- zinc telluride (ZnTe), P at the Te position, -1 charge state, T_d symmetry: RPBE at r²SCAN's lattice average P–Zn bond length (4 bonds of the defect P, 64-site supercell, single k-point) 2.329 Å
- iridium oxide (IrO2) (space group P4_2/mnm), I bound to the O vacancy: r²SCAN (remark: not checked against measurements; the small cell strains the interstitial, raising its energy) log₁₀ c_v for 50% I trapping at 100 °C (c_v in vacancies per host atom) -64.1, log₁₀ c_v for 50% I trapping at 400 °C (c_v in vacancies per host atom) -35.6, log₁₀ c_v for 50% I trapping at 800 °C (c_v in vacancies per host atom) -22.4
- CuInP2S6-type monolayer of CuBiP2Se6 at the transition state of uniform reversal with its dipole like the polar form's, dipole pointing up, out-of-plane field D/ε0, positive pointing up, clamped ions: r²SCAN+rVV10 (remark: not checked against measurements) energy relative to its polar form at -2 V/nm 67.70 meV per 10-atom cell, energy relative to its polar form at -1 V/nm 70.89 meV per 10-atom cell, energy relative to its polar form at -0.4 V/nm 72.86 meV per 10-atom cell, energy relative to its polar form at 0 V/nm 74.20 meV per 10-atom cell, energy relative to its polar form at 0.4 V/nm 75.55 meV per 10-atom cell, energy relative to its polar form at 1 V/nm 77.61 meV per 10-atom cell
- 3C polytype of SiC (F-43m) with vanadium substituting for 3.12% of the carbon at a dopant density of 1.5×10²¹ cm⁻³, neutral impurities periodically arranged on sites of 3m symmetry, undoped crystal's r2SCAN cell dimensions, no spin-orbit interaction: LAK on r²SCAN geometries (remark: not checked against measurements; the valence band edge is ill-defined) calculated mean energy of the lowest majority-channel V d in-gap level relative to the valence band top 0.45 eV, calculated bottom of the lowest majority-spin V d level in the gap (above the valence band edge) 0.27 eV, calculated top of the lowest majority-spin V d level in the gap above the valence band edge 0.59 eV, filling of the lowest majority-spin V d level in the forbidden gap 100 %, share on V of the lowest majority-spin V d level in the gap 46 %
- In_5 on clean rutile TiO2(110), no reaction with the surface: r²SCAN+rVV10 (remark: this method missed its lab check; a larger cell may hold a lower, longer shape; depends on the slab's thickness) E(heaped or upright) − E(flat-lying) 0.57 eV
- amorphous Ga2O3, H atom (neighbours Ga at 1.53 Å (which has 3 O); nearest O at 2.23 and 2.66 Å) at interstitial H (charge -1; as H on metal; nearest metals Ga at 1.5 Å, Ga at 2.6 Å, Ga at 2.6 Å, Ga at 2.7 Å and Ga at 3.4 Å): r²SCAN (remark: such values missed their lab check, which had only other elements; a learned potential made the glass; usually not the lowest form at this charge) ²H quadrupolar coupling constant (C_Q) 0.085 MHz, EFG tensor asymmetry 0.02
- aluminum nitride (AlN), B–N complex (B_Al–N_i), charge +2, Cs symmetry, local vibrational mode: the 5th highest of 5, in a phonon gap: r²SCAN (remark: its lab check passed, but had no case like this) mode frequency (harmonic) 592 cm^-1, mode wavenumber in the harmonic approximation (defect B as B-10 rather than B-11) 596 cm^-1
- wurtzite-type ZnO containing Ge at 4.17% of cation sites and charge-balancing cation vacancies at 4.17% of cation sites, cell relaxed to zero stress, single Zn44Ge2O48 SQS, all units switched together via the layered hexagonal phase: HSE06 on r²SCAN+rVV10 geometries calculated energy band gap (at the transition state) 2.57 eV
- SiF3CH3(ads) → SiF2CH3(ads) + F(ads) on Ti5Si3(0001) with mixed Si/Ti termination: r²SCAN+rVV10//rev-vdW-DF2 (remark: the same calculation in rev-vdW-DF2 missed its lab check; run without spin, with rev-vdW-DF2's change with spin added; the program warned about an electronic state) activation barrier relative to the adsorbed reactant 0.07 eV, TS energy vs. gas-phase reactant -1.45 eV
- one chlorine atom introduced into the amorphous Ta50Si20N30 structure, in one cell, at the highest saddle of the easiest endless path, with nearby atoms Ta 2.24, Si 2.40, Ta 2.41, N 2.51, Ta 2.54 Å away: r²SCAN (remark: a learned potential made the glass) QTAIM charge on Cl -0.92 e, estimated chlorine partial volume v_Cl 21.1 Å3, maximum host-atom displacement (Ta atom) 0.60 Å
- diffusion of the pair of substitutional Ti and a vacancy on Rh sites in bulk CsCl-type RhAl: r²SCAN (remark: not checked against measurements; not relaxed in its magnetic state) migration barrier E_m 3.81 eV
- rhombohedral perovskite LaAlO3, F–vacancy complex (F_O–V_Al), most stable geometry for each charge state: r²SCAN (remark: rough, as the host's stress is far from linear; not checked against measurements) minimum principal component of the elastic dipole tensor, charge state -2, Fermi level at the valence band maximum (positive for expansion) 6.4 eV, middle principal elastic dipole moment at charge -2, Fermi level at VBM (sign convention: positive expands the crystal) 8.6 eV, P_1 in the -2 charge state for E_F = E_v (elastic dipole principal values ordered P_1 ≥ P_2 ≥ P_3, positive for dilatation of the crystal) 9.9 eV
- short-circuited NbN(111)/Hf0.5Zr0.5O2(001)/NbN(111) capacitor with a polar Pca2_1 film and Nb-terminated electrodes, 8 cation planes thick, ordered alloy, rock-salt NbN strained to fit the film, abrupt single-domain model, polarization counted from cubic fluorite, polarized from bottom to top, with one O moved from the film's outermost layer into the electrode at the top interface, one per 79 Å², neutral cell: r²SCAN+rVV10 (remark: not checked against measurements; an electrode reconstructed) Bader electron transfer from the defect to the bottom electrode atoms 0.03, defect-induced Bader electron gain of the top electrode's own atoms -0.66, Bader charge of the displaced O -1.38 e, moved O depth into the electrode from its first metal plane 1.60 Å
- amorphous GaZnO_x (Ga/Zn = 1/2), O atom (neighbours Zn at 1.86 Å (which has 3 O), Ga at 1.87 Å (4 O), Ga at 1.97 Å (4 O); 2.21 Å from the defect) at an O vacancy (charge +2; the missing O was bonded to 1 Ga and 3 Zn; nearest metals Ga at 2.1 Å, Zn at 2.2 Å, Zn at 2.4 Å, Zn at 3.1 Å and Zn at 3.1 Å): r²SCAN with a full core hole (remark: such values missed their lab check; a learned potential made the glass) O K-edge XANES onset shift (same atom, with defect minus without) -0.26 eV, O K-edge XANES centroid shift (same atom, with defect minus without) -0.22 eV
- SiO2 on the polar faces of 4H-SiC, C atom (bonded to 4 Si at 1.86 to 1.91 Å; 3.1 Å from the defect's centre; 3.8 Å into the 4H-SiC from the interface at the Si face (0001) of 4H-SiC) at a C vacancy (charge +2; 6.4 Å into the 4H-SiC from the interface at the Si face (0001) of 4H-SiC) in a stack: PBEsol ΔSCF on HSE06 geometries (remark: atoms' shifts narrowly missed their lab check; one small model of the interface) E_B(C 1s) − ⟨E_B⟩(C 1s inside defect-free 4H-SiC) 0.85 eV, C 1s core-level shift in the initial-state approximation, relative to the average for atoms inside the 4H-SiC in the absence of the defect 1.00 eV, screening term in ΔE_B(C 1s), with the mean line inside the defect-free 4H-SiC taken as zero -0.15 eV
- decomposition of adsorbed Al(CH3)3F to adsorbed Al(CH3)2F and adsorbed CH3 on Al/Ru-terminated RuAl(110): harmonic transition-state theory on optB88-vdW//rev-vdW-DF2 (remark: the same calculation in rev-vdW-DF2 missed its lab check on barriers; a bond is so stretched that an adsorbate may be little more than its pieces) log₁₀ of the forward rate constant k_f (s⁻¹) at 200 °C 12.3, log₁₀ of the forward rate constant k_f (s⁻¹) at 300 °C 12.5, log₁₀ of the forward rate constant k_f (s⁻¹) at 400 °C 12.6